Simulation summary

Compound & Space group & System & Theory & Remark & Specific surface energy [J/m²] \\
\hline
TiNb$_3$C$_3$ & R3m & (11$\bar{2}$0) slab, 6.2 Å thick & DFT-r2SCAN & - & 3.22 \\
TiGa2F8 & C2/m & (010) surface, 6.9 Å film & PET-MAD-S 1.6 (machine-learned potential) & - & 0.25 \\
CaLaCo$_4$Ge$_4$ & P4/mmm & (101) slab, 7.4 Å thick & DFT-HSE06 & doubtful: it includes the strain energy of another functional's geometry & 1.60 \\
NiAs-type AlP & P63/mmc & (11-20) surface, 5.4 Å film & DFT-r2SCAN & - & 1.13 \\
WSi$_2$C$_3$ & Imm2 & (010) slab, 14.3 Å thick & DFT-HSE06 & doubtful: it includes the strain energy of another functional's geometry & 1.32 \\
Ta2NbW3 & Cmmm & (010) surface, 6.8 Å film & r2SCAN+D3(BJ) & doubtful: it includes the strain energy of another functional's geometry & 3.55 \\
Sc$_3$Au$_2$CuZn$_3$ & P$\bar{6}$2m & (10$\bar{1}$0) slab, 18.2 Å thick & DFT-HSE06 & doubtful: it includes the strain energy of another functional's geometry & 1.59 \\
CdHgOSe & Pca21 & (100) surface, 13.4 Å film & MACE-MPA-0 (machine-learned potential) & - & 0.30 \\
Cs2NH5 & Cm & (010) surface, 8.8 Å film & DFT-PBEsol & - & 0.14 \\
BaPtPdAl2 & Cmme & (110) surface, 6.7 Å film & DFT-HSE06 & doubtful: it includes the strain energy of another functional's geometry & 0.82 \\
CaGeO$_3$ perovskite & Pnma & (100) slab, 10.6 Å thick & MACE-MPA-0 (machine-learned potential) & - & 1.04 \\
Mg$_4$ZnSn$_3$ & P4/mmm & (110) slab, 4.5 Å thick & rev-vdW-DF2 & doubtful: it includes the strain energy of another functional's geometry & 0.58 \\
Ca$_3$RhSn$_3$ & C2/m & (110) slab, 8.4 Å thick & vdW-DF3-opt1 & doubtful: it includes the strain energy of another functional's geometry & 0.95 \\
LaYSeS & R3m & (11$\bar{2}$0) slab, 12.1 Å thick & r2SCAN+SOC & doubtful: it includes the strain energy of another functional's geometry & 1.03 \\
Pd2SeS3 & P21 & (100) surface, 5.8 Å film & DFT-HSE06 & - & 0.26 \\
AgAl & P63/m & (0001) surface, 9.4 Å film & DFT-PBEsol & - & 0.85 \\
Nb2VSe4 & C2/m & (010) surface, 6.9 Å film & DFT-r2SCAN & not the ground state & 0.90 \\
Zr6GeBi2 & P-62m & (10-10) surface, 13.2 Å film & DFT-PBEsol & - & 1.42 \\
Ti2AlN & P63/mmc & (10-10) surface, 10.3 Å film & DFT-r2SCAN & - & 2.76 \\
YNbSn & P4/nmm & (100) slab, 8.3 Å thick & rev-vdW-DF2 & doubtful: it includes the strain energy of another functional's geometry & 1.52 \\
SrAuAs & I4$_1$md & (100) slab, 8.8 Å thick & DFT-r2SCAN & - & 0.86 \\
NaLuSe$_2$ & R$\bar{3}$m & (11$\bar{2}$0) slab, 10.0 Å thick & DFT-HSE06 & - & 0.77 \\
La3Al4Ge2 & C2/m & (010) surface, 6.5 Å film & HISS+SOC & doubtful: it includes the strain energy of another functional's geometry & 1.24 \\
NbRu5Si4 & P4/mmm & (101) surface, 8.6 Å film & DFT-r2SCAN & - & 2.78 \\